{"compound": "bixbyite In2O3", "space_group": "Ia-3", "system": "N on O's site, in its lowest form at each charge", "method": "HSE06", "remark": "not checked against measurements", "relaxation volume ΔV_rel of the -1 charge state, Fermi energy at the valence band edge [Å3]": 3.4, "charge-state -1 relaxation volume, Fermi level pinned to the conduction band edge [Å3]": -2.5, "min. slope of formation energy vs. (001) biaxial tensile strain across orientational variants of the defect, q = -1, E_F = VBM [meV/%]": -39, "(dE_f/dε_∥)_max over orientations, (001) biaxial strain, tension positive, q = -1, E_F = E_VBM [meV/%]": -34, "dE_f/dε for uniaxial stress ∥ [110] (ε > 0 in tension, q = -1, E_F = E_VBM, min. over orientations) [meV/%]": -18, "formation energy change per unit tensile strain under [110] uniaxial stress, highest value over orientations, q = -1, E_F at the valence band maximum [meV/%]": -9}
{"compound": "Mo", "system": "Cr_Mo defect", "method": "PBEsol", "remark": "this method missed its lab check", "defect relaxation volume [Å3]": -3.7, "strain derivative of the formation energy under tensile biaxial strain in the (110) plane [meV/%]": 71, "slope of defect formation energy vs. axial tensile strain, uniaxial stress in the [100] direction [meV/%]": 31}
{"compound": "4H-SiC", "space_group": "P63mc", "system": "Pd on Si's site, in its lowest form at each charge", "method": "r2SCAN", "remark": "not checked against measurements", "relaxation volume ΔV_rel of the +1 charge state, Fermi energy at the valence band edge [Å3]": 5.8, "charge-state +1 relaxation volume, Fermi level pinned to the conduction band edge [Å3]": 6.1, "strain derivative of the defect formation energy, dE_f/dε, for biaxial tension in the (001) plane, q = +1, E_F at the VBM [meV/%]": -113, "first derivative of the defect formation energy with respect to tensile strain, [100] uniaxial stress, q = +1, Fermi level pinned at the top of the valence band [meV/%]": -45}
{"compound": "α-Al2O3", "space_group": "R-3c", "system": "Al_i defect, in its lowest form at each charge", "method": "HSE06", "remark": "not checked against measurements", "relaxation volume ΔV_rel of the +1 charge state, Fermi energy at the valence band edge [Å3]": 21.5, "charge-state +1 relaxation volume, Fermi level pinned to the conduction band edge [Å3]": 29.7, "strain derivative of the defect formation energy, dE_f/dε, for biaxial tension in the (001) plane, q = +1, E_F at the VBM [meV/%]": -370, "first derivative of the defect formation energy with respect to tensile strain, [100] uniaxial stress, q = +1, Fermi level pinned at the top of the valence band [meV/%]": -130}